First-principles data

HSE06 + SOC predicts that orthorhombic ZnLaCsTe$_{3}$ (Cmcm) has a undoped Seebeck coefficient with scattering by density of states (900 K) of -358 μV/K.

r2SCAN+rVV10 shifted to the HSE06 gap predicts that triclinic C$_{28}$H$_{40}$O$_{2}$ (P$\bar{1}$) has a direct absorption at 589 nm of 0.82 per μm and an efficiency of an ideal solar cell 0.5 μm thick by direct absorption of 9.7 %.

r2SCAN with HSE06 band edges predicts that Ti on Al's site in alpha-CaAlF5 (C2/c) (in the growth that favours it most) has a formation energy with Fermi level at valence band top (charge +1) of -4.86 eV, a formation energy with Fermi level at valence band top (charge 0) of 0.12 eV and a formation energy with Fermi level at valence band top (charge -1) of 8.42 eV.

r²SCAN predicts that tetragonal HoSm$_{4}$N$_{5}$ (I4) has an energy above hull of 12 meV/atom.